We ran r2SCAN+rVV10 on LaScGa (P4/nmm) and found that its calculated E_g is 0.00 eV.
When pyrochlore Yb2Sn2O7 is calculated with HSE06, the calculated E_g is 4.08 eV.
When Hf2Ti3Ga4 (Cmcm) is calculated with r2SCAN, the calculated E_g is 0.00 eV.
Experiment gives Mg3P2 (Ia-3) a band gap of 1.6 eV (approximate value). When anti-bixbyite Mg3P2 (treated as non-magnetic) is calculated with r2SCAN+rVV10, the calculated E_g is 1.92 eV.
When YRh3P (I4mm) is calculated with r2SCAN, the calculated E_g is 0.00 eV.
When La4Au2O (Cmce) is calculated with HSE06, the calculated E_g is 0.00 eV.
When La3BiO6 (R-3) is calculated with an optimally tuned hybrid with spin-orbit coupling, the calculated E_g is 4.00 eV.
Measurements on TiO2 (C2/m) find a band gap of 3.0 eV (TiO2 (B), n-type). We ran r2SCAN+rVV10 on TiO2(B) (C2/m) and found that its calculated E_g is 3.21 eV.
When ordered Mg0.75Cd0.25S (Pmn21) is calculated with HSE06, the calculated E_g is 3.88 eV.
When CdSnAsP (Cc) (start: r²SCAN) is calculated with GW (G0W0@r2SCAN), the calculated E_g is 0.64 eV.
When Zn16HfTi7O32 (C2/m) is calculated with r2SCANh, the calculated E_g is 2.90 eV.
Measurements on TaSbO4 (phase not stated) find a band gap of 3.7 eV (powder). We ran HSE06 on TaSbO4 (Pnna) and found that its calculated E_g is 4.16 eV.
When LiB6C (Amm2) (start: r²SCAN) is calculated with GW (G0W0@r2SCAN), the calculated E_g is 2.46 eV.
We ran HSE06 on RbDySe4 (P4/nbm) (remark: 4f levels left out) and found that its calculated E_g is 1.23 eV.
We ran HSEsol on SrMg7Hg8Cd16Se32 (P-42m) and found that its calculated E_g is 1.51 eV.
We ran DD-r2SCANH with spin-orbit coupling on HgZn3Te4 (Pmn21) and found that its calculated E_g is 1.54 eV.